formula; space group; case; functional; remark; result
niobium tungsten molybdenum carbide (NbW₂Mo₂C₅); No. 156; -; MACE-MPA-0 (machine-learned potential); -; "single-crystal elastic constant C44 132.4 GPa; ν (Hill average) 0.318; isotropic aggregate V_P 7.476 km s⁻¹; transverse sound velocity v_t of the polycrystalline aggregate 3.860 km s⁻¹; Θ_D (elastic) 586.9 K"
ZrAuCuIn intermetallic; No. 216; -; GGA-PBEsol; without LO-TO splitting; maximum zone-center phonon frequency (no LO-TO splitting) 158 cm-1
W2Re2TeSSe6; Pm; -; HISS; -; theoretical band-gap energy 0.00 eV
LaYInAl intermetallic; No. 216; on the lattice of LaYInZn; HSE; without LO-TO splitting; maximum zone-center phonon frequency (no LO-TO splitting) 211 cm-1
Ba₂Zn intermetallic; No. 140; -; r²SCAN; -; room-temperature resistivity 63.9 μΩ·cm
TaW5; Cmmm; -1.2% uniaxial strain along [001]; HSE; -; lowest zone-center optical phonon frequency (negative if imaginary) 155.4 cm-1
LaYAg2; Amm2; -; GAM; doubtful: it relaxed to a cell whose proportions differ from the given one's by over 8%; ΔH_f -0.07 eV per atom
HfV3C4; Pmm2; -; GGA-PBEsol; -; incompressibility 205 GPa
TaAu₂Al intermetallic; No. 194; -; PET-OMat-S (machine-learned potential); -; ΔH_f 0.00 eV per atom
Ga7 P4 Sb3; No. 160; -; GGA-PBEsol; -; ΔH_f -0.20 eV per atom
Zn₄In₃HgAl₄ intermetallic; No. 107; -; GGA-PBEsol; -; ΔH_f 0.05 eV per atom
Lu2AsO2; I4/mmm; -; r²SCAN; -; ΔH_f -2.91 eV per atom
Rh₈CoNi intermetallic; No. 10; -; GGA-PBEsol; -; "mass density 12.02 g cm⁻³; mean nearest-neighbor separation 2.590 Å; a-axis length 4.598 Å; unit cell dimension b 2.649 Å; unit-cell parameter c 10.78 Å; β angle of the conventional unit cell 98.25 deg"
TaAgGa; P4/nmm; -; r²SCAN; -; c-axis resistivity–mean free path product 49.72 10⁻¹⁶ Ω m²
tungsten selenide (WSe₃); No. 204; -1% biaxial strain in the (001) plane; HSE; -; theoretical band-gap energy 0.00 eV
Na4HgSb2; R-3m; -; r2SCAN+rVV10; doubtful: it includes the strain energy of another functional's geometry; ΔH_f -0.45 eV per atom
LuNi₄Au intermetallic; No. 216; on the lattice of HfNi4Au; r2SCAN-L; -; mean density of states in a window of roughly ±0.2 eV centred on E_F 0.971 states/eV per atom
NbVNi₂ intermetallic; No. 74; -; HSE03; -; "isotropic aggregate V_P 6.065 km s⁻¹; transverse sound velocity v_t of the polycrystalline aggregate 2.906 km s⁻¹; Θ_D (elastic) 413.4 K"
strontium niobium selenide (Sr₂Nb₂Se₇); No. 36; -; r²SCAN; doubtful: this method may have relaxed the cell to another structure than the given one; theoretical direct band gap 0.881 eV
mercury hafnium chloride (HgHfCl₆); No. 148; +3% uniaxial strain along [0001]; GGA-PBEsol; without LO-TO splitting; maximum zone-center phonon frequency (no LO-TO splitting) 332 cm-1
Cd3 Hg3 Se5 Te1; No. 156; -0.5% biaxial strain in the (10-10) plane; r²SCAN; -; "unit-cell parameter c 21.45 Å; mass density 6.730 g cm⁻³; mean nearest-neighbor separation 2.674 Å; shortest Se nearest-neighbour distance 2.645 Å; largest Se–ligand distance in the first coordination shell 2.685 Å; ε_zz (z normal to the (101̄0) plane) 0.610 %"
Sc₂TiGa intermetallic; No. 123; -; GGA-PBEsol; -; "single-crystal elastic constant C13 75.07 GPa; single-crystal elastic constant C33 107.7 GPa; single-crystal elastic constant C44 85.01 GPa; Drude plasma energy ħω_p averaged over directions 3.632 eV; in-plane Drude plasma frequency 4.001 eV; ħω_p,c 2.748 eV"
BaGa4; I4/mmm; -; r²SCAN; -; theoretical band-gap energy 0.00 eV
Al1 B1 N2; No. 160; at 3 GPa; B1WC; -; theoretical band-gap energy 4.40 eV